Computed values

Compound & Space group & System & Method & Result \\
\hline
Rh$_{2}$NiZn$_{3}$ & P4/mmm, #123 & - & MACE-MPA-0 (machine-learned potential) & cell volume per atom 13.3 Å³ per atom \\
Hf$_{2}$Si (dihafnium silicide) & I4/mcm, #140 & barium substituting for hafnium, 1 out of 16 & N12 & electronic DOS in a window of about ±0.4 eV centered on the Fermi energy 0.607 states/eV per atom \\